tetragonal Al6NiPt4Rh (#139) by PET-OMat-S (machine-learned potential) → formation energy from the elements -0.90 eV atom⁻¹